DFT results

Formula & System & Functional & Remark & ΔH(298 K) relative to separated reactants [kJ/mol] \\
\hline
reactant complex (RC) of the protolysis Nb(CH3)3Cl2(g) + HCl(g) → Nb(CH3)2Cl3(g) + CH4(g) & singlet & r²SCAN-D4//ωB97X-D3(BJ) & not checked against measurements & -11.6 \\